Formula, Case, Method, Remark, Result
(0001) face of β-Si₃N₄ with 6.0 × 10¹⁴ OH/cm² and 6.0 × 10¹⁴ NH/cm², "recoil ejection of NH from the surface, kick along the outward normal to the group NH as a whole, which has 2 N-Si bonds to the surface and whose N lies 1.35 Å below the highest atom, 1.50 nm² cell at 0 K", HSE06 on r2SCAN geometries, not checked against measurements, "E_removal (neutral NH to infinite separation, unrelaxed) 7.52 eV"
"Si(111), with one H on each top Si atom, then modified (added HCl: 0.9 per nm²)", "recoil ejection of SiCl from the surface, kick along the outward normal to the group SiCl as a whole, which has 3 Si-Si bonds to the surface and whose Si lies 2.24 Å below the highest atom, 1.15 nm² cell at 0 K", HSE06 on r2SCAN geometries, the same calculation in r2SCAN missed its lab check on differences between elements' cohesive energies, "E_removal (neutral SiCl to infinite separation, unrelaxed) 6.42 eV"